Simulation summary

Crystal, Case, Method, Remark, Core-level As 3d5/2 binding-energy shift (relative to the substrate's own line) [eV], Initial-state part of the As 3d5/2 shift (relative to the substrate's own line) [eV], Final-state (screening) part of the As 3d5/2 shift (relative to the substrate's own line) [eV]
bare InAs(110), "surface As atom (bonded to H and 3 In; 0.4 Å below the adsorbate-free surface's top heavy atom) beside the adsorbed product of the step H2O → OH* + H* (H2O dissociates at a bond to H), coverage 0.64 per nm²", r²SCAN ΔSCF on r²SCAN+rVV10 geometries, "its lab check passed, but had no case like this; the product may have lower forms", 0.61, 0.18, 0.43